Calculated properties

We ran HSE06 on a neutral vacancy on the Mg sublattice (V(Mg)) (site 3 of 3) in monoclinic AlGaMg₃N₄ (Cc) (vs. pure elements, 36 atoms/cell) (remark: doubtful: it includes the strain energy of another functional's geometry) and found that its defect formation enthalpy ΔHf is 4.73 eV.

When the (001) orthorhombic PdRu₆Nb₅ surface (Immm) (19.1 Å thin film) is calculated with r2SCAN+SOC, the DOS near EF (about ±0.2 eV) is 0.648 states/eV per atom.

When Na5HClF3 (Cm) is calculated with GGA-PBEsol, the cell volume per atom is 14.8 Å^3/atom.

We ran r²SCAN on the (010) monoclinic B₄P₂AsSb surface (Cm) (5.0 Å thin film) (remark: doubtful: the cell isn't fully relaxed) and found that its ionization energy is 5.54 eV.

We ran LDA on an Al atom occupying a Ge lattice site (Al(Ge)) (site 5 of 7) in monoclinic Ge₇C₅ (Cm) (on 1 of 21 sublattice sites) (remark: doubtful: it includes the strain energy of another functional's geometry) and found that its ΔE_sub is -0.74 eV.

We ran GGA-PBEsol on Sc5Ni2Bi (I4/mcm) and found that its DOS near EF (about ±0.4 eV) is 1.142 states/eV per atom.

When the (11-20) rhombohedral AuBa₂P surface (R-3m) (9.3 Å thin film) is calculated with GGA-PBEsol, the ionization energy is 3.23 eV.

We ran HISS+SOC on the (010) orthorhombic TlNa₄I₅ surface (Immm) (6.6 Å thin film) and found that its calculated minimum vertical band gap is 4.247 eV.